First-principles data

gaseous Sn(NCO)4 by PBE0-D3(BJ) => permanent electric dipole moment 0.53 D, highest occupied molecular orbital (HOMO) energy -9.36 eV, computed frontier orbital energy gap 6.92 eV, ZPVE 140.8 kJ/mol, standard entropy S° at 298 K 539 J/(mol K), harmonic wavenumber of the strongest infrared band 2338 1/cm